Simulation summary

* m-zirconium(IV) oxide, La_Zr–N_O center, charge +1, spin 1/2, on the O site with 3 Zr at a mean 2.09 Å, about C1 symmetry, nucleus: Zr with 7 O at 2.06 to 2.33 Å, 3.22 Å from the atom with the most spin: HSE06 hybrid DFT quadrupole coupling eQVzz/h of ⁹¹Zr -50.4 MHz, field-gradient asymmetry η 0.19, net spin on the atom (in its Voronoi cell) 0.007 electrons, net s spin on the atom (in its PAW sphere) 0.002 electrons, net p spin on the atom (in its PAW sphere) 0.001 electrons, net d spin on the atom (in its PAW sphere) 0.003 electrons